Calculated properties

RPBE//rev-vdW-DF2 predicts that CH3O(ads) → HCHO(ads) + H(ads) on the Ru(0001) surface has an activation energy (Ea) relative to the adsorbed reactant state of 0.81 eV.

RPBE//rev-vdW-DF2 predicts that the reaction Ir(MeCp)(chd)* → Ir(cyclo[CH2CHCHCHCHCH])(MeCp)* + H* on Ir(111) precovered with 5.0 O per nm² (1.61 nm² cell, chd: 1,3-cyclohexadiene) (remark: the reactant is unbound in this method, so this means little) has an activation energy (Ea) relative to the adsorbed reactant state of 0.03 eV.

rev-vdW-DF2 predicts that the reaction Ta(N(CH3)2)N* → Ta(N(CH3)2)* + N* on N-terminated ε-TaN(10-11) (remark: this method missed its lab check; the saddle has no imaginary mode on a rigid slab) has an activation energy (Ea) relative to the adsorbed reactant state of 1.39 eV.

optB88-vdW//rev-vdW-DF2 predicts that the reaction MoNF4* → MoNF3* + F* on Mo/N-terminated β-Mo2N(001) (remark: the same calculation in rev-vdW-DF2 missed its lab check; the barrier may be too low, as DFT didn't follow the whole path) has an activation energy (Ea) relative to the adsorbed reactant state of 0.27 eV.

rev-vdW-DF2 gives CH3CHCHC* → CH2CHCHC* + H* on Co/Si-terminated CoSi(100) (remark: this method missed its lab check) an activation energy (Ea) relative to the adsorbed reactant state of 1.01 eV.

rev-vdW-DF2 predicts that the reaction NH3* → NH2* + H* on Mo(110) precovered with 7.1 NH per nm² (1.12 nm² cell) (remark: this method missed its lab check on clean surfaces' barriers; the layer rearranges into a lower form than its reference; the layer has a lower arrangement that the search missed; counts from the reactant's rearranged layer; the search may have missed a lower arrangement of the layer) has an activation energy (Ea) relative to the adsorbed reactant state of 0.63 eV.

r²SCAN+rVV10//rev-vdW-DF2 predicts that the reaction AlH(iPr-amd)* → AlH* + iPr-amd* on Cu(111) (iPr-amd: N,N'-diisopropylacetamidinate) (remark: the same calculation in rev-vdW-DF2 missed its lab check; DFT didn't follow the whole path) has an activation energy (Ea) relative to the adsorbed reactant state of 1.58 eV.

r²SCAN+rVV10//rev-vdW-DF2 predicts that the reaction SiHCl2* → SiCl2* + H* on Rh(211) (remark: the same calculation in rev-vdW-DF2 missed its lab check; the saddle is mainly another motion than the bond's breaking; the slab's lower magnetic state isn't used) has an activation energy (Ea) relative to the adsorbed reactant state of 0.24 eV.

RPBE//rev-vdW-DF2 predicts that *SiBrCl → *SiCl + *Br on t-WSi2(112) (tetragonal phase, Si-terminated) has an activation energy (Ea) relative to the adsorbed reactant state of 0.19 eV.

r²SCAN+rVV10//rev-vdW-DF2 predicts that the decomposition CH2OH* → HCHO* + H* over Si-terminated IrSi(011), indexed with b < a < c (remark: the same calculation in rev-vdW-DF2 missed its lab check) has an activation energy (Ea) relative to the adsorbed reactant state of 0.50 eV.

rev-vdW-DF2 predicts that the dissociation of SiH3N(C(CH3)(NCH3))(CH3)* into Me-amd* and SiH3* on Ni/Si-terminated NiSi(111) (Me-amd: N,N'-dimethylacetamidinate) (remark: this method missed its lab check; it probably has a faster way to split) has an activation energy (Ea) relative to the adsorbed reactant state of 0.70 eV and a transition-state energy relative to the gas-phase reactant of -1.67 eV.

r²SCAN+rVV10//rev-vdW-DF2 predicts that *SiF3N(CH3)2 → *N(CH3)2 + *SiF3 on the Si-terminated (112) facet of tetragonal-phase MoSi2 (remark: the same calculation in rev-vdW-DF2 missed its lab check) has an activation energy (Ea) relative to the adsorbed reactant state of 0.70 eV and a transition-state energy relative to the gas-phase reactant of -0.27 eV.